First-principles data

Crystal, Symmetry, Case, Functional, Remark, Work function [eV]
MgCuZn₂Se₄(100) surface, "I-42m, no. 121", 8.4 Å film, DFT-r2SCAN, -, 3.8
Ba₂SrCa(11-20) surface, "R3m, no. 160", 6.2 Å film, r2SCAN+SOC, -, 2.5
Ti₂As(001) surface, "I4/mmm, no. 139", 21.1 Å film, optB88-vdW, -, 3.1
ScZr4In, Cmmm, "(010) surface, 7.1 Å film", DFT (LDA), -, 3.5
Mn₂PAs(100) surface, "Pmn2₁, no. 31", 9.7 Å film, DFT-HSE06, doubtful, 4.4
Nb₄AlGeC₂(11-20) surface, "P-6m2, no. 187", 6.3 Å film, DFT-r2SCAN, -, 3.8
TaMo₈(110) surface, "I4/mmm, no. 139", 20.0 Å film, DFT-r2SCAN, -, 4.5
Ag₄Cu(001) surface, "C2/c, no. 15", 9.2 Å film, DFT-r2SCAN, -, 4.5
Sr₄Mg₃Ag(110) surface, "P4/mmm, no. 123", 14.3 Å film, vdW-DF3-opt2, -, 3.0
Mg3Si2, P43212, "(100) surface, 5.2 Å film", HSE12s, -, 3.8
CaIn₂Ir₄Sn₄(001) surface, "I-42m, no. 121", 14.5 Å film, DFT-HSE06, -, 4.8
Pt2Al3, P-3m1, "(11-20) surface, 6.3 Å film", DFT-PBEsol, -, 4.7
PuOCl(100) surface, "P4/nmm, no. 129", 7.9 Å film, DFT-PBEsol, doubtful, 3.4
La₃Cu₂Zn(110) surface, "P4/mmm, no. 123", 5.1 Å film, rev-vdW-DF2, -, 2.9
MgZn₂(001) surface, "C2/c, no. 15", 12.1 Å film, DFT-PBEsol, -, 3.8
MgZnIn, P-6m2, "(11-20) surface, 9.3 Å film", DFT (LDA), -, 4.3
LaPdGa(10-10) surface, "P-62m, no. 189", 6.2 Å film, DFT-r2SCAN, -, 2.3
Ni₆SnSe₂(100) surface, "I4mm, no. 107", 7.3 Å film, DFT-HSE06, -, 4.7
Ba₂As(100) surface, "I4/mmm, no. 139", 4.9 Å film, DFT-r2SCAN, -, 2.2
MoCoGa(110) surface, "I4mm, no. 107", 13.7 Å film, DFT-r2SCAN, -, 4.5
Hf₃Ti₂Se₈Te₂, "Cm, no. 8", "two-dimensional structure, 2 layers", r2SCAN+D3(BJ), doubtful, 5.2
NaCl-type GaTe(001) surface, -, 8.7 Å film, DFT-PBEsol, -, 4.7
AuCu₅(100) surface, "Cmmm, no. 65", 11.0 Å film, DFT (LDA), -, 4.9
Rh₃Pt₇(100) surface, "C2/m, no. 12", 6.9 Å film, r2SCAN+SOC, -, 4.7
V7W2Mo2, C2/m, "(100) surface, 5.4 Å film", r2SCAN+SOC, -, 3.5
CrRu₅(010) surface, "Cm, no. 8", 6.7 Å film, DFT-r2SCAN, "doubtful: the cells may be in different spin or electronic states, so their differences needn't come from the stated change", 4.3
Ag₂Sn(100) surface, "I4/mmm, no. 139", 5.5 Å film, r2SCAN+SOC, -, 4.0
Nb2CN, P63/mmc, "(11-20) surface, 4.7 Å film", DFT-PBEsol, -, 3.9
Fe₃Co₄, -, "(001) surface slab, about 10 Å thick ({100} on the underlying cubic axes), with Pd for the outermost Co", DFT-HSE06, -, 4.8
CrTiZrN₃(110) surface, "I4mm, no. 107", 4.3 Å film, r2SCAN+rVV10, -, 2.8
Ru₂CuAl₃(100) surface, "P4/nmm, no. 129", 4.2 Å film, DFT (LDA), -, 4.5
Ti2NiAl3, -, "(10-10) film, about 9 Å thick (on the ordered crystal's own axes), with Pt for the outermost Al", DFT-PBEsol, -, 4.3